Computed values

a-Zr0.56Hf0.37La0.07O1.09N0.59 | r2SCAN+rVV10 (remark: a learned potential made the glass; this method failed its lab check; its conductivities tend to be low) | Allen-Feldman thermal conductivity at 300 K 0.845 W/(m K) | thermal diffusivity at 300 K 0.357 mm²/s
boron germanium silicon oxide glass (Ge/(B+Ge+Si) = 0.34, Si/(B+Ge+Si) = 0.3) | r2SCAN+rVV10 (remark: a learned potential made the glass; this method failed its lab check; its conductivities tend to be low) | Allen-Feldman thermal conductivity at 300 K 0.562 W/(m K) | thermal diffusivity at 300 K 0.332 mm²/s
Ga–Sb–Te–Se glass (28 at.% Ga, 27 at.% Sb, 39 at.% Te and 6 at.% Se) | r2SCAN+rVV10 (remark: a learned potential made the glass; this method failed its lab check; its conductivities tend to be low) | Allen-Feldman thermal conductivity at 300 K 0.150 W/(m K) | thermal diffusivity at 300 K 0.119 mm²/s
Ge–Si–Te–Se glass (28 at.% Ge, 20 at.% Si, 30 at.% Te and 22 at.% Se) | r2SCAN+rVV10 (remark: a learned potential made the glass; this method failed its lab check; its conductivities tend to be low) | Allen-Feldman thermal conductivity at 300 K 0.154 W/(m K) | thermal diffusivity at 300 K 0.119 mm²/s
Ge–Sb–Te–Se glass (30 at.% Ge, 8 at.% Sb, 27 at.% Te and 35 at.% Se) | r2SCAN+rVV10 (remark: a learned potential made the glass; this method failed its lab check; its conductivities tend to be low) | Allen-Feldman thermal conductivity at 300 K 0.138 W/(m K) | thermal diffusivity at 300 K 0.109 mm²/s
indium aluminum oxide glass (In$_{0.66}$Al$_{0.34}$O$_{1.5}$) | r2SCAN+rVV10 (remark: a learned potential made the glass; this method failed its lab check; its conductivities tend to be low) | Allen-Feldman thermal conductivity at 300 K 0.775 W/(m K) | thermal diffusivity at 300 K 0.317 mm²/s
zinc gallium oxide glass (Ga/(Zn+Ga) = 0.38) | r2SCAN+rVV10 (remark: a learned potential made the glass; this method failed its lab check; its conductivities tend to be low) | Allen-Feldman thermal conductivity at 300 K 0.795 W/(m K) | thermal diffusivity at 300 K 0.300 mm²/s
hafnium tantalum oxide glass (Ta/(Hf+Ta) = 0.11) | r2SCAN+rVV10 (remark: a learned potential made the glass; this method failed its lab check; its conductivities tend to be low) | Allen-Feldman thermal conductivity at 300 K 0.847 W/(m K) | thermal diffusivity at 300 K 0.333 mm²/s
Ge–Sb–Te glass (24 at.% Ge, 13 at.% Sb and 63 at.% Te) | r2SCAN+rVV10 (remark: a learned potential made the glass; this method failed its lab check; its conductivities tend to be low) | Allen-Feldman thermal conductivity at 300 K 0.153 W/(m K) | thermal diffusivity at 300 K 0.127 mm²/s
SiN glass (atomic ratio Si:N = 56:44, 2.608 g/cm3) | r2SCAN+rVV10 (remark: a learned potential made the glass; this method failed its lab check; its conductivities tend to be low) | Allen-Feldman thermal conductivity at 300 K 1.01 W/(m K) | thermal diffusivity at 300 K 0.546 mm²/s
amorphous P10Te64Se26 | r2SCAN+rVV10 (remark: a learned potential made the glass; this method failed its lab check; its conductivities tend to be low) | Allen-Feldman thermal conductivity at 300 K 0.135 W/(m K) | thermal diffusivity at 300 K 0.115 mm²/s
germanium titanium silicon tantalum oxide glass (Ti/(Ge+Ti+Si+Ta) = 0.27, Si/(Ge+Ti+Si+Ta) = 0.24, Ta/(Ge+Ti+Si+Ta) = 0.16) | r2SCAN+rVV10 (remark: a learned potential made the glass; this method failed its lab check; its conductivities tend to be low) | Allen-Feldman thermal conductivity at 300 K 0.641 W/(m K) | thermal diffusivity at 300 K 0.333 mm²/s